{"formula": "Rb₂Na₂Sn₂Sb₂BrCl", "sg": "P3̄m1", "case": "(112̄1) facet", "xc": "r2SCAN+rVV10", "specific surface energy [J/m²]": 0.48}
{"formula": "Ag₃SnGe₃SiP₆", "sg": "Fmm2", "case": "(311) facet", "xc": "r2SCAN+rVV10", "remark": "may be polar", "specific surface energy [J/m²]": 1.01}